First-principles data

Within r2SCAN+rVV10 with HSE06 band edges, a film of Pa(110) on PtS2(0001) (remark: this method failed a lab check: a barrier's change between two metals on one substrate) is found to have a Schottky barrier to the conduction band of 0.573 eV and a Schottky barrier to the valence band of 0.627 eV.
a film of HoAs(100) on CaCO3(10-14) was studied in r2SCAN+rVV10 with HSE06 band edges (remark: this method failed a lab check: a barrier's change between two metals on one substrate; 4f levels left out), where its Schottky barrier to the conduction band equals 2.80 eV and its Schottky barrier to the valence band equals 4.33 eV.
a film of NiAl(111) on Ge(111), coincidence cell 2 was studied in r2SCAN+rVV10 with HSE06 band edges (remark: this method failed a lab check: a barrier's change between two metals on one substrate), where its Schottky barrier to the conduction band equals 0.0793 eV and its Schottky barrier to the valence band equals 0.592 eV.
Within r2SCAN with HSE06 band edges, the ZrN/AlP(001) interface (remark: this method failed a lab check: a barrier's change between two contacts on one III–V crystal; this method failed a lab check: a barrier's change between two nitrides or other such compounds on Si or Ge) is found to have a Schottky barrier to the conduction band of 0.753 eV and a Schottky barrier to the valence band of 1.50 eV.
Within r2SCAN with HSE06 band edges, PtSi on GaP(001) (remark: this method failed a lab check: a barrier's change between two contacts on one III–V crystal; this method failed a lab check: a barrier's change between two nitrides or other such compounds on Si or Ge) is found to have a Schottky barrier to the conduction band of 1.44 eV and a Schottky barrier to the valence band of 0.796 eV.
a film of AlB2-type YSi2(10-10) on AlGaAs2(100) [zincblende (110)], coincidence cell 3 was studied in r2SCAN+rVV10 with HSE06 band edges (remark: this method failed a lab check: a barrier's change between two metals on one substrate), where its Schottky barrier to the conduction band equals 1.23 eV and its Schottky barrier to the valence band equals 0.515 eV.
Within r2SCAN+rVV10 with HSE06 band edges, Fm-3m TiN(100) on I41/amd Mg2NF(001), fit 2 (remark: this method failed a lab check: a barrier's change between two metals on one substrate) is found to have a Schottky barrier to the conduction band of 0.844 eV and a Schottky barrier to the valence band of 2.83 eV.
W(110) on YF3(010) (β-YF3 structure) was studied in r2SCAN+rVV10 with HSE06 band edges, where its Schottky barrier to the conduction band equals 3.61 eV.
Within r2SCAN+rVV10 with HSE06 band edges, a film of MnAl(201) on K2Se(110), coincidence cell 2 (remark: this method failed a lab check: a barrier's change between two metals on one substrate) is found to have a Schottky barrier to the conduction band of 0.226 eV and a Schottky barrier to the valence band of 2.73 eV.
a film of TaB2(10-11) on hexagonal CdSe(10-10), coincidence cell 3 was studied in r2SCAN+rVV10 with HSE06 band edges (remark: this method failed a lab check: a barrier's change between two metals on one substrate), where its Schottky barrier to the conduction band equals -0.0593 eV and its Schottky barrier to the valence band equals 1.52 eV.
the Hf5Si3/SiGe(110) interface was studied in r2SCAN with HSE06 band edges, where its Schottky barrier to the conduction band equals 0.410 eV and its Schottky barrier to the valence band equals 0.624 eV.
Within r2SCAN+rVV10 with HSE06 band edges, a film of Nb(100) on rhombohedral Ga2O3(01-12) (remark: this method failed a lab check: a barrier's change between two metals on one substrate) is found to have a Schottky barrier to the conduction band of 0.749 eV and a Schottky barrier to the valence band of 3.89 eV.